GaPtSi, (101)-cut slab, film thickness ~10 Å, plane indexed on the ordered lattice by DFT (PBEsol) (remark: doubtful) => density of states within about 0.2 eV of the Fermi energy 0.464 states/eV per atom
Zn2HfSc, (110)-cut slab, approximately 9 Å thick by HSE06 hybrid DFT => density of states within about 0.2 eV of the Fermi energy 0.606 states/eV per atom
EuCuGa3 in I4mm, (100) surface, 4.2 Å film by r2SCAN meta-GGA (remark: not the ground state; doubtful) => density of states within about 0.2 eV of the Fermi energy 0.952 states/eV per atom
Co3IrNb2 in No. 194, (10-10) slab, 12.3 Å thin film by r2SCAN+rVV10 => density of states within about 0.2 eV of the Fermi energy 1.175 states/eV per atom
Zn4Pd5Pt4, (110)-cut slab, about 14 Å thick, orientation given in the ordered crystal's axes, with iridium in place of the outermost platinum by HSE06 hybrid DFT => density of states within about 0.2 eV of the Fermi energy 0.365 states/eV per atom, degree of spin polarisation around EF -9.10 %, largest atomic spin magnetic moment 0.971 Bohr magnetons
WCo2Si2 in No. 139 by r2SCAN-L => density of states within about 0.2 eV of the Fermi energy 0.725 states/eV per atom
Ni5Co in No. 123, (101) slab, 4.8 Å thin film by r2SCAN meta-GGA => density of states within about 0.2 eV of the Fermi energy 0.826 states/eV per atom, degree of spin polarisation around EF -64.51 %, largest atomic spin magnetic moment 2.066 Bohr magnetons
AlCo2Mo in No. 123 by DFT (PBEsol) => density of states within about 0.2 eV of the Fermi energy 0.513 states/eV per atom, Fermi-surface average of vF 3.698 10⁵ m/s, Voigt–Reuss–Hill shear modulus 138.7 GPa, VRH-averaged elastic modulus E 347.9 GPa, second-order elastic constant C11 433.3 GPa, second-order elastic constant C12 116.2 GPa
Ni5Pd2Co2, (100)-cut slab, film thickness ~10 Å, plane indexed on the ordered lattice by BEEF-vdW => density of states within about 0.2 eV of the Fermi energy 1.344 states/eV per atom, degree of spin polarisation around EF -79.00 %, largest atomic spin magnetic moment 2.047 Bohr magnetons
PdYMg, (001)-cut slab, about 13 Å thick, orientation given in the ordered crystal's axes, with lanthanum in place of the outermost yttrium by r2SCAN meta-GGA => density of states within about 0.2 eV of the Fermi energy 0.714 states/eV per atom
Cu5Rh in No. 12, (010) slab, 3.6 Å thin film by DFT (PBEsol) => density of states within about 0.2 eV of the Fermi energy 0.668 states/eV per atom
RhTa8 in No. 139 by DFT-LDA => density of states within about 0.2 eV of the Fermi energy 0.866 states/eV per atom